DFT results

Q: What does r2SCAN meta-GGA give for an O vacancy with 2 La in place of 2 Hf beside it near the interface of amorphous HfO2 on amorphous In2O3 (5.4 Å into the amorphous HfO2 from interface 1) (remark: one site in one model; a metastable level in HSE06; involves a charge at which the stack's own anions bond to each other; the same calculation in HSE06 missed its lab check)?
A: The transition level above valence band of amorphous In2O3 (+2/+1) is 0.80 eV.